HSE06 gives the complex formed by carbon incorporated on the oxygen sublattice and carbon incorporated on the oxygen sublattice in alpha-Al₂O₃ (R-3c) (charge +1, spin 1/2, about C1 symmetry, nucleus: Al with 5 O at 1.86 to 1.97 Å and 1 C at 2.04 Å, 2.78 Å from the atom with the most spin) (remark: the isotropic part lacks core polarization) a principal ²⁷Al hyperfine coupling of smallest magnitude of 103 MHz, a principal ²⁷Al hyperfine coupling of second-largest magnitude of 103 MHz and a principal ²⁷Al hyperfine coupling of largest magnitude of 126 MHz.
r2SCAN gives Sb_Ti-doped cubic SrTiO₃ (Pm-3m) at 12.5% Ti-site occupancy (2.1×10^21 cm^-3) (periodic array of neutral dopants, at the undoped r2SCAN lattice, no spin-orbit coupling) (remark: not checked against measurements; forms that distort the whole host were lower) a free electrons per dopant of 1.